Simulation summary

| Formula | Space group | Functional | Theoretical band gap [eV] |
|---|---|---|---|
| LiAlTe2 | P3m1, trigonal | HSE03 | 1.1 |